Computed values

- alpha-KTe: PBE theoretical direct band gap 0.92 eV
- HgThF₆ (space group P2₁/m, monoclinic): PBEsol theoretical direct band gap 3.38 eV
- ThRh₂Be₂ (space group I4/mmm, tetragonal): PBE cell volume per atom 15.4 Å³ per atom
- CsMn₂P₂ (space group I4/mmm, tetragonal): r²SCAN magnetization M 0.00 Bohr magnetons per atom
- perovskite YTiO3 (space group Pnma), bands: r2scan, kelvin: 600: r²SCAN+DMFT on the frontier bands at 600 K, paramagnetic paramagnetic DMFT energy gap in a low-energy model of the frontier bands 1.8 eV, paramagnetic-state persistent on-site moment (one Cartesian component) from dynamical mean-field theory on the frontier bands 1 μ_B, single-axis instantaneous local moment (frontier-band DMFT) 1 μ_B [observed: YTiO3 (perovskite, Pnma): band gap 1.0 eV (Mott insulator)]
- CrSi2O5(OH) (space group C2): r²SCAN+U largest atomic magnetic moment 2.46 μ_B, magnetisation μ0M 0.00 T, magnetic energy difference ΔE = E_other − EFM (lowest-energy other order) -1 meV per magnetic atom
- Li₃Mn₂SnAs (space group P4mm, tetragonal): HSE06 theoretical VBM–CBM gap 0.34 eV
- IrBeGe (space group Pnma): r²SCAN theoretical VBM–CBM gap 0.00 eV
- Li₄Sr₃Si₂N₆ (space group C2/m, monoclinic): r²SCAN E_form -1.07 eV/atom
- Ga(SO4)F (space group Cm): DD-RSH-CAM with spin-orbit coupling theoretical DD-RSH-CAM Eg(min. direct) − Eg(fundamental) 0.00 eV
- Sc₂AlGe₂ (space group Immm, orthorhombic): r²SCAN magnetization M 0.00 Bohr magnetons per atom
- CaICl (space group P3m1, trigonal): r²SCAN+rVV10 magnetization M 0.00 Bohr magnetons per atom